Computed values

* cubic aluminium antimonide, +3% equibiaxial strain in (001), other strain components zero: PW91 (remark: doubtful: the result may have an error that comes from the set-up or the analysis) electron effective mass 0.06 electron masses; vs experimental value: unstrained AlSb (F-43m): electron mass 0.3 m_e (mean value)